According to G0W0@ωB97X-D3(BJ)//ωB97X-D3(BJ), gaseous Si(NH2)(NMe2)2 (name: amidobis(dimethylamido)silicon) (remark: not checked against measurements) has a negative of the energy of occupied level 13 relative to vacuum, counted from the highest, degenerate levels grouped of 15.3 eV, a negative of the energy of occupied level 14 relative to vacuum, counted from the highest, degenerate levels grouped of 15.6 eV, a negative of the energy of occupied level 15 relative to vacuum, counted from the highest, degenerate levels grouped of 15.8 eV, a negative of the energy of occupied level 16 relative to vacuum, counted from the highest, degenerate levels grouped of 16.5 eV, a negative of the energy of occupied level 17 relative to vacuum, counted from the highest, degenerate levels grouped of 17.2 eV and a negative of the energy of occupied level 18 relative to vacuum, counted from the highest, degenerate levels grouped of 20.1 eV.
According to r2SCAN on HSE06 geometries, Sc on Zr's site next to a vacancy of O in monoclinic ZrO2 [P21/c] (charge 0, spin 1/2, on the O site with 3 Zr at a mean 2.09 Å, about C1 symmetry, nucleus: Zr with 6 O at 2.04 to 2.26 Å, with the most spin) (remark: hardly checked against measurements for such a metal; the orbital term is left out, and may be large; the isotropic part lacks core polarization; in a test radical the isotropic part was over 25% off the all-electron value) has a Zr-91 spin-dipolar hyperfine constant A_dip (A∥ = A_iso + 2A_dip) of -14.2 MHz.
At the PW6B95-D3(BJ)//ωB97X-D3(BJ) level, the gas-phase oxidative addition Rh(EtCp) + CH3CH2I → Rh(C2H5)(EtCp)I (remark: the same calculation in ωB97M-V missed its lab check on transition metals' reaction enthalpies) shows a ΔH_r(T = 298 K) of -264.9 kJ mol⁻¹.
At the RPBE//r2SCAN+rVV10 level, the ligand transfer F* + AlCl2(CH3) → Cl* + AlFCl(CH3), which hands Cl to a top Hf atom (originally bonded to 5 F and 3 O) on fluorinated monoclinic HfO2(-111), with 18.3 F per nm² (1.31 nm² cell) (remark: not checked against measurements; the starting site has a lower form; the surface is metastable, as it has a lower form) shows an energy of the deepest minimum found relative to the separated reactants of -0.02 eV.